crystal  space group  system  method  result
HgCd3Se4  R3m  in the unit cell of HgCd3S4  HSE  mean distance to the nearest neighbour 2.554 Å; mean distance from the Se site to its 4 nearest neighbours 2.556 Å
MoO3-II  P21/m  shear strain of +4.5% between the [100] and [010] directions  r2SCAN+rVV10  mean distance to the nearest neighbour 1.759 Å; shortest distance from O to its first shell of neighbours 1.674 Å; longest distance from O to its first shell of neighbours 1.945 Å
RuCuP  F-43m  in the unit cell of RuPtP  r²SCAN  mean distance to the nearest neighbour 2.413 Å; mean distance from the Cu site to its 4 nearest neighbours 2.413 Å
Ag2CuSn2  C2/m  in the unit cell of Ag2CuAl2  GGA-PBEsol  mean distance to the nearest neighbour 2.652 Å; mean distance from the Sn site to its 12 nearest neighbours 2.776 Å
ScMnCl5  C2/c  ↑↓↑↓ spin order  GGA-PBEsol  mean distance to the nearest neighbour 2.364 Å
IrPdGe  P4/nmm  +2% biaxial strain in (100), no Poisson relaxation  r²SCAN  mean distance to the nearest neighbour 2.436 Å; shortest distance from Ir to its first shell of neighbours 2.478 Å; longest distance from Ir to its first shell of neighbours 3.156 Å
TiMnV4Mo2  Pmmn  -2.4% biaxial strain in (001), no Poisson relaxation  r²SCAN  mean distance to the nearest neighbour 2.507 Å; shortest distance from Ti to its first shell of neighbours 2.597 Å; longest distance from Ti to its first shell of neighbours 3.057 Å
MnPd3Co3Pt  P4mm  in the unit cell of MnFe3Co3Pt  GGA-PBEsol  mean distance to the nearest neighbour 2.463 Å; mean distance from the Pd site to its 12 nearest neighbours 2.576 Å
SrCa3Ru2Ga2  Cm  +1.12% shear strain between [010] and [100]  r²SCAN  mean distance to the nearest neighbour 2.776 Å; shortest distance from Ru to its first shell of neighbours 2.439 Å; longest distance from Ru to its first shell of neighbours 2.449 Å
open-framework Si (Si24)  Cmcm  shear strain of +2.25% between the [010] and [100] directions  HSE  mean distance to the nearest neighbour 2.335 Å; shortest distance from Si to its first shell of neighbours 2.332 Å; longest distance from Si to its first shell of neighbours 2.372 Å
orthorhombic CsPbBr3  Pnma  +2% uniaxial strain along [001], other dimensions held  r²SCAN  mean distance to the nearest neighbour 3.125 Å; shortest distance from Pb to its first shell of neighbours 2.876 Å; longest distance from Pb to its first shell of neighbours 3.253 Å
Cs2CuTe2  C2/m  in the unit cell of Cs2PdTe2  GGA-PBEsol  mean distance to the nearest neighbour 3.122 Å; mean distance from the Cu site to its 4 nearest neighbours 2.667 Å
rhombohedral Al4C3  R-3m  shear strain of +3.38% between the [0001] and [11-20] directions  HSE  mean distance to the nearest neighbour 1.956 Å; shortest distance from C to its first shell of neighbours 1.913 Å; longest distance from C to its first shell of neighbours 2.189 Å
hexagonal Gd2O3  P-3m1  +1.5% biaxial strain in (10-10), no Poisson relaxation  GGA-PBEsol  mean distance to the nearest neighbour 2.314 Å; shortest distance from O to its first shell of neighbours 2.245 Å; longest distance from O to its first shell of neighbours 2.624 Å
BaCa2Al  Cmcm  in the unit cell of BaCa2Sn  r²SCAN  mean distance to the nearest neighbour 3.354 Å; mean distance from the Al site to its 6 nearest neighbours 3.237 Å
Cu7Sn3  C2/m  under uniaxial strain of +3% in the [001] direction, other dimensions fixed  r²SCAN  mean distance to the nearest neighbour 2.676 Å; shortest distance from Sn to its first shell of neighbours 2.681 Å; longest distance from Sn to its first shell of neighbours 3.100 Å
TaSi2  Cmcm  on the lattice of ZrSi2  r²SCAN  mean distance to the nearest neighbour 2.606 Å; mean distance from the Ta site to its 10 nearest neighbours 2.815 Å
TaZn7  Fm-3m  +3% uniaxial strain along [111], other dimensions held  r²SCAN  mean distance to the nearest neighbour 2.756 Å; shortest distance from Ta to its first shell of neighbours 2.756 Å; longest distance from Ta to its first shell of neighbours 2.812 Å
ScCo2C  P6222  under uniaxial strain of +2.4% in the [1-100] direction, other dimensions fixed  r²SCAN  mean distance to the nearest neighbour 2.059 Å; shortest distance from Sc to its first shell of neighbours 2.622 Å; longest distance from Sc to its first shell of neighbours 2.926 Å
Ta2IrNi8  C2/m  +1.5% biaxial strain in (001), no Poisson relaxation  r²SCAN  mean distance to the nearest neighbour 2.511 Å; shortest distance from Ni to its first shell of neighbours 2.473 Å; longest distance from Ni to its first shell of neighbours 2.697 Å
Cd2SSe  R-3m  +4.5% shear strain between [1-100] and [11-20]  r²SCAN  mean distance to the nearest neighbour 2.733 Å; shortest distance from Se to its first shell of neighbours 2.793 Å; longest distance from Se to its first shell of neighbours 2.851 Å
Ti3Co2NiSi3  P3m1  in the unit cell of Hf3Co2NiSi3  r²SCAN  mean distance to the nearest neighbour 2.435 Å; mean distance from the Ti site to its first shell of neighbours 2.723 Å
RhCoPtAl  Pmmm  ↑↑↓ spin order  GGA-PBEsol  mean distance to the nearest neighbour 2.590 Å
Fe5Si  P-62m  +1% biaxial strain in the (0001) plane, other dimensions held  GGA-PBEsol  mean distance to the nearest neighbour 2.438 Å; shortest distance from Si to its first shell of neighbours 2.436 Å; longest distance from Si to its first shell of neighbours 2.463 Å
YMn2PbSi  I4mm  in the unit cell of YMn2GeSi  GGA-PBEsol  mean distance to the nearest neighbour 2.433 Å; mean distance from the Pb site to its 5 nearest neighbours 2.508 Å
Be8HfTi3  Fmmm  on the lattice of Be8HfZr3  r²SCAN  mean distance to the nearest neighbour 2.352 Å; mean distance from the Ti site to its 12 nearest neighbours 2.717 Å
Cd2HfTiO6  R3  under uniaxial strain of +3% in the [0001] direction, other dimensions fixed  HSE  mean distance to the nearest neighbour 2.025 Å; shortest distance from Hf to its first shell of neighbours 2.026 Å; longest distance from Hf to its first shell of neighbours 2.143 Å
Ir2Rh4Al3Ga3  Pmmm  +2.4% uniaxial strain along [100], other dimensions held  r²SCAN  mean distance to the nearest neighbour 2.609 Å; shortest distance from Al to its first shell of neighbours 2.606 Å; longest distance from Al to its first shell of neighbours 2.621 Å
C4H11NO2Se  Pmn21  in the unit cell of C4H11NO2S  HSE06+D3  mean distance to the nearest neighbour 1.186 Å; mean distance from the Se site to its 4 nearest neighbours 1.755 Å
BeZn4Se5  I-4  in the unit cell of BeCd4Se5  HSE  mean distance to the nearest neighbour 2.497 Å; mean distance from the Zn site to its 4 nearest neighbours 2.612 Å
PbSiP2  I-42d  in the unit cell of CdSiP2  r²SCAN  mean distance to the nearest neighbour 2.294 Å; mean distance from the Pb site to its 4 nearest neighbours 2.706 Å
Sr2Sc2O5  P4/mmm  -2.25% biaxial strain in (100), no Poisson relaxation  HSE  mean distance to the nearest neighbour 2.146 Å; shortest distance from Sc to its first shell of neighbours 1.930 Å; longest distance from Sc to its first shell of neighbours 2.048 Å